First-principles data

Mg4La2PtCu (Amm2) by DFT (LDA) → density of states N(E) averaged over approximately E_F ± 0.4 eV 0.585 states/eV per atom
Ta3W3B4 (Cm) by DFT (r2SCAN) → density of states N(E) averaged over approximately E_F ± 0.4 eV 0.303 states/eV per atom
Ta3Nb3W4Mo2 (I4/mmm) by WC → density of states N(E) averaged over approximately E_F ± 0.4 eV 0.749 states/eV per atom
YCu6O8Cl (Fm-3m), neutral native yttrium interstitial, supercell of 32 atoms by vdW-DF2 → density of states N(E) averaged over approximately E_F ± 0.4 eV 0.386 states/eV per atom
Ti2InN MAX phase, tantalum replacing titanium, 1 in every 16 substituted by DFT (r2SCAN) → density of states N(E) averaged over approximately E_F ± 0.4 eV 0.497 states/eV per atom
TiWCo4 (P-6m2), hafnium replacing titanium, 1 in every 6 substituted by r2SCAN+rVV10 → density of states N(E) averaged over approximately E_F ± 0.4 eV 1.114 states/eV per atom, spin polarization near the Fermi level -28.93 %, net μ_spin per cell 40.54 μB, highest spin moment of any atom 1.775 μB
Hf2ZrRu3Co3Al3 (Imm2) by DFT (LDA) → density of states N(E) averaged over approximately E_F ± 0.4 eV 0.288 states/eV per atom
EuNiGe3 (I4mm), neutral nickel vacancy, supercell of 25 atoms by DFT (PBEsol) → density of states N(E) averaged over approximately E_F ± 0.4 eV 1.162 states/eV per atom, spin polarization near the Fermi level 72.39 %, net μ_spin per cell 33.72 μB, highest spin moment of any atom 6.713 μB
Y3IrAl3SnGe (P3), neutral aluminum vacancy, supercell of 27 atoms by r2SCAN+SOC → density of states N(E) averaged over approximately E_F ± 0.4 eV 0.315 states/eV per atom
TiNi3Si4 (Pmc21) by TM → density of states N(E) averaged over approximately E_F ± 0.4 eV 0.433 states/eV per atom
MnPd14Cu (P4/mmm) by DFT (r2SCAN) → density of states N(E) averaged over approximately E_F ± 0.4 eV 1.145 states/eV per atom, spin polarization near the Fermi level -16.54 %, highest spin moment of any atom 4.258 μB
Ta5Si3 (Fmmm), chromium replacing silicon (9-fold site), 1 in every 12 substituted by hybrid DFT (HSE06) → density of states N(E) averaged over approximately E_F ± 0.4 eV 0.289 states/eV per atom
B20 NiSi (P213), Fe substituting for Ni, 1 in 16 by rMS-RPBEl (remark: doubtful: the average over energy may be far from the value at the Fermi level itself, and can even change the other way) → density of states N(E) averaged over approximately E_F ± 0.4 eV 0.324 states/eV per atom
NbMoPt2Al4 (Pmm2), neutral molybdenum vacancy, supercell of 32 atoms by v2-sregTM → density of states N(E) averaged over approximately E_F ± 0.4 eV 0.566 states/eV per atom
RhPd3As8 (R-3), gold replacing palladium, 1 in every 6 substituted by DFT (PBEsol) → density of states N(E) averaged over approximately E_F ± 0.4 eV 0.265 states/eV per atom
PdAl (P213) by optB88-vdW → density of states N(E) averaged over approximately E_F ± 0.4 eV 0.273 states/eV per atom
La2Pt3Zn4In (P-4m2) by hybrid DFT (HSE06) → density of states N(E) averaged over approximately E_F ± 0.4 eV 0.463 states/eV per atom
CsUTiTe5 (Pmma), neutral H interstitial, 32-atom cell by DFT (PBEsol) → density of states N(E) averaged over approximately E_F ± 0.4 eV 0.918 states/eV per atom, spin polarization near the Fermi level 65.32 %, net μ_spin per cell 8.084 μB, highest spin moment of any atom 1.846 μB
Sr2Ti2AsSbOF2 (I4mm), sulfur replacing oxygen, 1 in every 4 substituted by hybrid DFT (HSE06) (remark: doubtful: the cell isn't fully relaxed) → density of states N(E) averaged over approximately E_F ± 0.4 eV 0.107 states/eV per atom
InAlPSb (P3m1), bismuth replacing antimony, x_Bi = 25% by BLYP → density of states N(E) averaged over approximately E_F ± 0.4 eV 0.139 states/eV per atom
YAg2Si2 (I4/mmm), strontium replacing yttrium, 1 in every 5 substituted by DFT (LDA) → density of states N(E) averaged over approximately E_F ± 0.4 eV 0.249 states/eV per atom
La2IrO5 (I-4), sulfur replacing oxygen (next to 1 Ir), 1 in every 20 substituted by r2SCAN+D3(BJ) → density of states N(E) averaged over approximately E_F ± 0.4 eV 0.191 states/eV per atom, net μ_spin per cell 0.000 μB, highest spin moment of any atom 1.264 μB
La2Hf (Immm) by DFT (PBEsol) → density of states N(E) averaged over approximately E_F ± 0.4 eV 1.431 states/eV per atom
Cr2GaC MAX phase (P63/mmc), beryllium replacing gallium, 1 in every 8 substituted by DFT (r2SCAN) → density of states N(E) averaged over approximately E_F ± 0.4 eV 0.755 states/eV per atom
CaY2Al9 (R-3m) by vdW-DF3-opt1 → density of states N(E) averaged over approximately E_F ± 0.4 eV 0.459 states/eV per atom
Sc3Cu4Sn2 (P31m), zinc replacing copper (9-fold site), 1 in every 12 substituted by WC → density of states N(E) averaged over approximately E_F ± 0.4 eV 0.561 states/eV per atom
Ba5Ga2Al3Sn (P-6m2) by optB88-vdW → density of states N(E) averaged over approximately E_F ± 0.4 eV 0.461 states/eV per atom
TaW6Al (P4/mmm), neutral tantalum vacancy, supercell of 32 atoms by hybrid DFT (HSE06) → density of states N(E) averaged over approximately E_F ± 0.4 eV 0.565 states/eV per atom
SrAg3Se3 (R-3), neutral native strontium interstitial, supercell of 28 atoms by r2SCAN+SOC → density of states N(E) averaged over approximately E_F ± 0.4 eV 0.453 states/eV per atom
FeRhNi6 (P-6m2), neutral Fe-on-Ni antisite (site 2 of 2), 24-atom cell by hybrid DFT (HSE06) (remark: doubtful: the cells may be in different spin or electronic states, so their differences needn't come from the stated change) → density of states N(E) averaged over approximately E_F ± 0.4 eV 0.252 states/eV per atom, spin polarization near the Fermi level -23.59 %, net μ_spin per cell 31.07 μB
CaC6 (P63/mmc), lanthanum replacing calcium, 1 in every 8 substituted by optB86b-vdW → density of states N(E) averaged over approximately E_F ± 0.4 eV 0.213 states/eV per atom
Ni2B (Pnma) by DFT (PBEsol) → density of states N(E) averaged over approximately E_F ± 0.4 eV 0.595 states/eV per atom, arithmetic mean of the Voigt and Reuss shear moduli 91.91 GPa, polycrystalline Young's modulus (Hill) 248.3 GPa, Poisson's ratio (Voigt–Reuss–Hill average) 0.351, speed of sound (longitudinal, polycrystalline) 6.966 km/s, isotropic aggregate V_S 3.339 km/s